First-principles data

Calculations on tetragonal HfZr$_2$Ag (P4/mmm, tetragonal) with r2SCAN yield a lattice constant a of 3.188 Å, a lattice parameter c of 8.421 Å, a density of 9.094 g/cm^3 and a mean distance to the closest neighbouring atom of 3.060 Å.